Relaxed structures from a DFT study of the reaction O-H* + Sn(OMe)4 → O-Sn(OMe)3* + MeOH (first ligand exchange) on amorphous InGaZnO4 with 6.9 OH per nm²

They can include metastable forms, forms that only their symmetry keeps from distorting, and reference structures, such as a clean host or a free molecule. Many lattices were held, and may come from another functional. Learned potentials proposed many of the starting structures, and made any amorphous part.

A slab (3 C, 12 Ga, 22 H, 12 In, 58 O, 1 Sn and 12 Zn atoms), relaxed in r2SCAN+rVV10 with the first 49 atoms held:
120
Lattice="10.829 0 0 0.3179 10.7511 0 0 0 30" pbc="T T F"
H 6.159 1.301 6.038
H 9.985 6.903 6
O 6.706 1.677 6.732
H 1.831 8.44 6.737
O 10.09 6.826 6.95
O 8.868 9.608 7.05
H 6.772 5.285 7.134
O 2.513 8.651 7.381
H 3.297 10.146 7.561
Zn 3.717 7.121 7.902
Zn 6.086 3.032 8.03
O 6.423 4.947 7.963
O 2.601 5.678 8.016
In 7.698 0.346 8.124
Zn 0.766 6.134 8.088
Ga 9.493 8.29 8.071
O 3.888 10.652 8.162
O 5.386 7.717 8.442
O 4.489 2.702 9.114
O 0.259 7.92 9.051
O 1.716 3.176 9.243
Zn 1.709 9.127 9.236
Ga 4.83 9.322 9.173
O 7.258 2.042 9.269
In 2.622 1.39 9.402
H 9.552 5.044 9.396
O 10.501 5.272 9.447
O 6.345 10.305 9.376
O 8.415 7.617 9.45
In 3.377 4.463 9.578
In 6.727 6.307 9.645
O 9.246 10.389 9.787
O 0.994 0.127 9.881
O 3.435 8.629 10.243
In 5.629 1.426 10.6
O 8.09 4.944 10.619
O 4.987 5.459 10.582
Ga 10.218 0.599 10.681
O 9.913 2.411 10.734
Zn 8.079 2.971 10.749
In 10.23 7.105 10.838
In 7.68 9.351 10.783
In 0.573 3.853 10.89
O 3.678 0.929 11.12
O 2.184 5.177 11.183
Zn 4.381 7.154 11.381
O 6.287 7.765 11.385
O 6.467 2.804 11.964
Zn 2.419 8.977 11.968
O 0.566 8.508 11.876
O 6.569 0.062 11.994
O 1.525 2.356 12.128
O 10.408 5.548 12.224
Zn 5.677 4.564 12.279
Ga 8.681 4.983 12.441
O 8.771 8.319 12.447
O 9.951 0.342 12.526
Ga 2.88 1.197 12.869
O 3.286 7.32 12.897
Ga 7.123 7.558 13.077
Ga 10.288 9.336 13.092
O 8.919 3.307 13.191
O 7.185 5.722 13.246
In 2.312 5.428 13.289
O 3.038 10.111 13.326
In 10.749 2.163 13.482
In 6.471 1.205 13.645
O 4.309 4.673 13.684
O 4.406 1.69 13.916
O 5.965 8.431 14.191
Zn 4.061 8.609 14.161
O 1.638 1.334 14.475
O 1 4.05 14.539
Ga 4.742 3.287 14.796
O 10.789 9.613 14.847
O 1.35 6.572 14.864
O 6.59 2.902 15.006
Ga 8.385 3.312 14.992
Zn 1.866 10.301 15.219
O 7.595 10.733 15.188
H 6.157 5.904 15.338
H 1.889 7.247 15.327
O 9.664 2.02 15.408
O 8.356 7.926 15.524
O 9.139 4.85 15.609
Ga 6.914 9.093 15.651
Zn 9.123 0.244 15.758
Ga 0.218 5.311 15.773
O 2.918 8.721 15.768
In 1.654 2.572 16.111
O 6.497 5.803 16.243
O 3.667 3.369 16.326
Zn 10.265 8.392 16.252
Ga 8.435 6.325 16.477
H 3.449 8.891 16.559
H 3.711 4.263 16.748
O 10.305 6.643 16.934
O 1.483 0.683 17.038
O 5.811 8.777 17.081
O 0.868 4.172 17.226
O 3.943 5.969 17.427
O 9.961 10.02 17.379
H 2.027 6.771 17.531
H 0.692 0.479 17.557
Sn 5.663 6.956 17.777
H 0.25 4.084 17.958
H 9.318 9.944 18.09
C 2.812 6.403 18.197
O 7.689 6.505 18.248
H 2.411 5.56 18.765
H 3.077 7.201 18.899
H 9.433 7.186 19.104
C 8.36 7.201 19.306
H 8.001 8.234 19.374
O 5.361 7.258 19.715
H 4.352 5.507 20.279
H 8.149 6.705 20.255
H 6.11 5.479 20.535
C 5.219 6.125 20.55
H 5.075 6.478 21.576

A slab (3 C, 12 Ga, 22 H, 12 In, 58 O, 1 Sn and 12 Zn atoms), relaxed in r2SCAN+rVV10 with the first 49 atoms held:
120
Lattice="10.829 0 0 0.3179 10.7511 0 0 0 30" pbc="T T F"
H 6.159 1.301 6.038
H 9.985 6.903 6
O 6.706 1.677 6.732
H 1.831 8.44 6.737
O 10.09 6.826 6.95
O 8.868 9.608 7.05
H 6.772 5.285 7.134
O 2.513 8.651 7.381
H 3.297 10.146 7.561
Zn 3.717 7.121 7.902
Zn 6.086 3.032 8.03
O 6.423 4.947 7.963
O 2.601 5.678 8.016
In 7.698 0.346 8.124
Zn 0.766 6.134 8.088
Ga 9.493 8.29 8.071
O 3.888 10.652 8.162
O 5.386 7.717 8.442
O 4.489 2.702 9.114
O 0.259 7.92 9.051
O 1.716 3.176 9.243
Zn 1.709 9.127 9.236
Ga 4.83 9.322 9.173
O 7.258 2.042 9.269
In 2.622 1.39 9.402
H 9.552 5.044 9.396
O 10.501 5.272 9.447
O 6.345 10.305 9.376
O 8.415 7.617 9.45
In 3.377 4.463 9.578
In 6.727 6.307 9.645
O 9.246 10.389 9.787
O 0.994 0.127 9.881
O 3.435 8.629 10.243
In 5.629 1.426 10.6
O 8.09 4.944 10.619
O 4.987 5.459 10.582
Ga 10.218 0.599 10.681
O 9.913 2.411 10.734
Zn 8.079 2.971 10.749
In 10.23 7.105 10.838
In 7.68 9.351 10.783
In 0.573 3.853 10.89
O 3.678 0.929 11.12
O 2.184 5.177 11.183
Zn 4.381 7.154 11.381
O 6.287 7.765 11.385
O 6.467 2.804 11.964
Zn 2.419 8.977 11.968
O 0.552 8.518 11.888
O 6.562 0.059 11.983
O 1.541 2.338 12.115
O 10.398 5.537 12.209
Zn 5.664 4.561 12.296
Ga 8.675 4.98 12.439
O 9.962 0.334 12.538
O 8.754 8.313 12.491
Ga 2.891 1.197 12.894
O 3.319 7.33 12.908
Ga 7.088 7.552 13.064
Ga 10.283 9.328 13.136
O 8.91 3.3 13.201
O 7.179 5.72 13.236
In 2.329 5.433 13.266
O 3.024 10.115 13.336
In 10.761 2.166 13.454
In 6.526 1.247 13.612
O 4.301 4.653 13.708
O 4.443 1.687 13.907
Zn 4.069 8.635 14.187
O 5.986 8.392 14.252
O 0.965 4.069 14.447
O 1.619 1.347 14.516
O 1.208 6.658 14.654
Ga 4.75 3.271 14.831
O 10.726 9.559 14.92
O 6.62 2.887 15.036
Ga 8.408 3.372 15.008
O 7.761 10.728 15.033
H 1.72 7.31 15.179
Zn 1.829 10.304 15.265
H 5.778 5.919 15.393
O 9.733 2.123 15.458
O 9.067 5.028 15.517
Ga 0.183 5.37 15.607
Ga 6.899 9.222 15.648
Zn 9.216 0.314 15.764
O 2.867 8.695 15.752
O 8.204 7.922 15.918
In 1.418 2.611 16.156
O 6.132 5.625 16.245
O 3.576 3.23 16.305
Ga 7.862 6.182 16.381
Zn 10.084 8.406 16.425
H 3.402 8.806 16.551
H 3.709 3.984 16.893
O 5.64 9.464 16.937
O 10.62 6.687 16.983
O 1.354 0.697 17.053
O 0.678 4.285 17.156
H 5.556 10.389 17.191
O 9.873 10.093 17.445
H 0.627 0.46 17.646
H 9.186 10.091 18.118
O 8.345 5.838 18.193
H 9.98 2.222 18.295
H 8.369 2.954 18.442
Sn 10.416 5.362 18.515
H 6.673 4.734 18.785
H 1.666 7.684 18.86
C 9.29 2.708 18.999
C 7.305 5.548 19.149
H 6.693 6.441 19.29
H 10.983 8.414 19.434
O 9.862 3.831 19.634
C 0.94 7.688 19.683
H 9.026 1.982 19.776
O 0.414 6.396 19.955
H 7.767 5.255 20.092
H 1.446 8.029 20.59

A slab (3 C, 12 Ga, 22 H, 12 In, 58 O, 1 Sn and 12 Zn atoms), relaxed in r2SCAN+rVV10 with the first 49 atoms held:
120
Lattice="10.829 0 0 0.3179 10.7511 0 0 0 30" pbc="T T F"
H 6.159 1.301 6.038
H 9.985 6.903 6
O 6.706 1.677 6.732
H 1.832 8.44 6.737
O 10.09 6.826 6.95
O 8.868 9.608 7.05
H 6.772 5.285 7.134
O 2.513 8.651 7.381
H 3.297 10.146 7.561
Zn 3.717 7.121 7.902
Zn 6.086 3.032 8.03
O 6.423 4.947 7.963
O 2.601 5.678 8.016
In 7.698 0.346 8.124
Zn 0.766 6.134 8.088
Ga 9.493 8.29 8.071
O 3.888 10.652 8.162
O 5.386 7.717 8.442
O 4.489 2.702 9.114
O 0.259 7.92 9.051
O 1.716 3.176 9.243
Zn 1.709 9.127 9.236
Ga 4.83 9.322 9.173
O 7.258 2.042 9.269
In 2.622 1.39 9.402
H 9.552 5.044 9.396
O 10.501 5.272 9.447
O 8.415 7.617 9.45
O 6.345 10.305 9.376
In 3.377 4.463 9.578
In 6.727 6.307 9.645
O 9.246 10.39 9.787
O 0.994 0.127 9.881
O 3.435 8.628 10.243
In 5.629 1.426 10.6
O 8.09 4.944 10.619
O 4.987 5.459 10.582
Ga 10.218 0.599 10.681
O 9.913 2.411 10.734
Zn 8.079 2.971 10.749
In 10.23 7.105 10.838
In 7.68 9.351 10.783
In 0.573 3.853 10.89
O 3.678 0.929 11.12
O 2.184 5.177 11.183
Zn 4.381 7.154 11.381
O 6.286 7.765 11.385
O 6.467 2.804 11.964
Zn 2.419 8.978 11.968
O 0.566 8.515 11.882
O 6.592 0.099 11.981
O 10.431 5.529 12.212
O 1.527 2.401 12.343
Zn 5.686 4.597 12.28
Ga 8.685 5.003 12.425
O 8.779 8.304 12.367
O 10.024 0.349 12.562
Ga 2.918 1.247 12.804
O 3.245 7.349 12.871
Ga 10.238 9.312 13.092
O 8.917 3.33 13.186
O 7.159 5.704 13.2
Ga 7.145 7.569 13.19
In 2.222 5.448 13.262
O 2.882 10.23 13.318
In 6.46 1.283 13.614
O 4.202 4.67 13.595
In 10.736 2.195 13.678
O 4.344 1.701 13.939
O 5.843 8.666 14.013
Zn 3.997 8.619 14.135
O 0.945 4.088 14.639
Ga 4.676 3.347 14.738
O 1.163 6.686 14.659
O 10.649 9.548 14.886
Zn 1.7 10.207 14.918
O 1.338 1.323 15.038
O 6.504 3.016 14.961
Ga 8.279 3.471 14.951
O 8.055 7.839 15.014
O 7.221 0.07 15.137
H 1.713 7.369 15.106
O 9.407 2.098 15.453
O 9.104 4.993 15.539
Ga 6.835 9.176 15.483
O 2.734 8.668 15.606
Zn 9.045 0.233 15.687
Ga 10.985 5.5 15.732
O 3.731 3.438 16.347
Ga 8.389 6.542 16.298
In 1.624 2.856 16.385
H 3.025 8.75 16.521
H 3.56 0.141 16.785
H 3.845 4.279 16.809
O 10.155 6.874 16.849
Zn 10.642 8.66 16.759
H 10.027 2.273 16.952
O 5.958 8.953 17.066
O 1.24 4.824 17.198
O 6.99 6.222 17.377
O 9.927 10.361 17.428
H 6.492 7.049 17.484
O 10.708 2.331 17.686
H 6.239 9.606 17.716
C 3.444 0.594 17.777
O 2.212 1.303 17.887
H 4.267 1.299 17.928
H 0.744 4.831 18.025
O 1.412 9.268 17.962
Sn 0.362 0.438 18.308
H 3.823 10.558 18.534
H 3.118 8.33 18.718
H 1.59 7.437 18.904
C 2.046 8.431 18.937
H 1.931 8.845 19.942
O 0.319 0.426 20.263
H 1.382 2.193 20.66
H 10.439 2.334 20.763
C 0.461 1.668 20.946
H 0.508 1.449 22.016

A slab (3 C, 12 Ga, 22 H, 12 In, 58 O, 1 Sn and 12 Zn atoms), relaxed in r2SCAN+rVV10 with the first 49 atoms held:
120
Lattice="10.829 0 0 0.3179 10.7511 0 0 0 30" pbc="T T F"
H 6.159 1.301 6.038
H 9.985 6.903 6
O 6.706 1.677 6.732
H 1.831 8.44 6.737
O 10.09 6.826 6.95
O 8.868 9.608 7.05
H 6.772 5.285 7.134
O 2.513 8.651 7.381
H 3.297 10.146 7.561
Zn 3.717 7.121 7.902
Zn 6.086 3.032 8.03
O 6.423 4.947 7.963
O 2.601 5.678 8.016
In 7.698 0.346 8.124
Zn 0.766 6.134 8.088
Ga 9.493 8.29 8.071
O 3.888 10.652 8.162
O 5.386 7.717 8.442
O 4.489 2.702 9.114
O 0.259 7.92 9.051
O 1.716 3.176 9.243
Zn 1.709 9.127 9.236
Ga 4.83 9.322 9.173
O 7.258 2.042 9.269
In 2.622 1.39 9.402
H 9.552 5.044 9.396
O 10.501 5.272 9.447
O 6.345 10.305 9.376
O 8.415 7.617 9.45
In 3.377 4.463 9.578
In 6.727 6.307 9.645
O 9.246 10.389 9.787
O 0.994 0.127 9.881
O 3.435 8.629 10.243
In 5.629 1.426 10.6
O 8.09 4.944 10.619
O 4.987 5.459 10.582
Ga 10.218 0.599 10.681
O 9.913 2.411 10.734
Zn 8.079 2.971 10.749
In 10.23 7.105 10.838
In 7.68 9.351 10.783
In 0.573 3.853 10.89
O 3.678 0.929 11.12
O 2.184 5.177 11.183
Zn 4.381 7.154 11.381
O 6.287 7.765 11.385
O 6.467 2.804 11.964
Zn 2.419 8.977 11.968
O 0.567 8.503 11.884
O 6.568 0.061 11.995
O 1.529 2.357 12.13
O 10.408 5.549 12.225
Zn 5.676 4.565 12.276
Ga 8.682 4.982 12.443
O 9.96 0.341 12.528
O 8.771 8.321 12.453
Ga 2.883 1.199 12.872
O 3.285 7.319 12.897
Ga 7.121 7.557 13.071
Ga 10.291 9.337 13.098
O 8.915 3.299 13.178
O 7.181 5.723 13.239
In 2.307 5.426 13.289
O 3.036 10.112 13.328
In 10.755 2.167 13.487
In 6.48 1.213 13.642
O 4.304 4.672 13.679
O 4.411 1.693 13.918
O 5.965 8.424 14.191
Zn 4.059 8.609 14.16
O 1.648 1.34 14.483
O 0.976 4.04 14.536
Ga 4.753 3.293 14.791
O 1.375 6.544 14.894
O 10.793 9.61 14.857
O 6.596 2.909 15.006
Ga 8.39 3.319 14.984
Zn 1.869 10.306 15.224
O 7.601 10.742 15.184
H 6.136 5.987 15.319
H 1.895 7.239 15.348
O 9.662 2.027 15.402
O 9.124 4.889 15.541
O 8.356 7.944 15.56
Ga 6.912 9.106 15.645
Zn 9.129 0.254 15.764
Ga 0.193 5.303 15.772
O 2.926 8.722 15.778
In 1.676 2.587 16.115
O 6.472 5.847 16.219
O 3.691 3.379 16.333
Zn 10.262 8.399 16.275
Ga 8.43 6.324 16.476
H 3.477 8.911 16.55
H 3.758 4.269 16.76
O 10.3 6.641 16.943
O 1.514 0.695 17.045
O 5.795 8.797 17.064
O 0.719 4.101 17.219
O 9.967 10.036 17.388
O 3.973 5.939 17.496
H 0.721 0.515 17.57
H 1.977 6.475 17.619
Sn 5.67 6.975 17.785
H 1.075 4.512 18.012
H 9.32 9.986 18.098
O 7.66 6.426 18.241
C 2.845 6.345 18.273
H 3.015 7.288 18.799
H 2.628 5.593 19.046
H 8.828 7.787 19.311
C 8.397 6.785 19.412
H 9.212 6.072 19.545
O 5.299 7.313 19.707
H 4.841 9.356 19.8
H 6.555 8.975 20.012
C 5.536 8.616 20.216
H 7.724 6.757 20.27
H 5.399 8.576 21.302
